DFT results

According to HSE06 on r²SCAN geometries, a Zn atom (bonded to 4 O; 2.62 Å from the defect) at interstitial H (charge -1; as a hydroxyl; nearest metals In at 2.6 Å, Zn at 2.6 Å, Zn at 2.6 Å, In at 2.7 Å and In at 2.8 Å) in amorphous 2:1:2 indium-gallium-zinc oxide (remark: such values missed their lab check; a learned potential made the glass; it may ionize in a larger cell; metals trap two of the electrons, and in HSE06 such forms are almost never as stable as charge +1) has a ⁶⁷Zn quadrupole coupling C_Q (eQV_zz/h) of 27.8 MHz.